First-principles data

r²SCAN predicts that Sn substituting for Al in InGa2AlSb4 in Pmm2 (under -1.6% of biaxial strain in the (001) plane ({001} on the underlying tetragonal axes), 1 in 4) has a theoretical largest energy gap near the Fermi level of 0.360 eV and a theoretical E_LUMO − E_HOMO of 0.000 eV. Experiment gives Te (P3121) an electron affinity of 4.6 eV. PBEsol predicts that the trigonal Te(0001) surface (18.0 Å slab) has an electron affinity (EA) of 5.04 eV. RPBE predicts that AlAsGaN in P3m1, No. 156 has an electronic DOS in a window of about ±0.2 eV centered on the Fermi energy of 0.100 states/eV per atom. HSE06 predicts that the PbSe2Sn(11-20) surface in R-3m, No. 166 (17.3 Å slab) has an ionization potential of 4.66 eV. PBEsol predicts that the neutral Nb vacancy in BaNb2O6Sr in P4/mmm, No. 123 (simulation box of 30 atoms) has an electronic DOS in a window of about ±0.4 eV centered on the Fermi energy of 0.107 states/eV per atom. PET-OMAD-S (machine-learned potential) gives a neutral Si antisite on the Ge site (2-fold site) in C2Ge2Si3Ta in Pm, No. 6 (supercell size: 32 atoms, reference: pure elements) a ΔE_f of 0.11 eV. PBEsol gives the Ga4Na(100) surface in I4/mmm, No. 139 (8.4 Å slab) (remark: doubtful) an electronic DOS in a window of about ±0.2 eV centered on the Fermi energy of 0.423 states/eV per atom. r²SCAN predicts that Ta at the Ti position in C2NbTi in R-3m, No. 166 (substitution level 1/7) has an electronic DOS in a window of about ±0.4 eV centered on the Fermi energy of 0.311 states/eV per atom.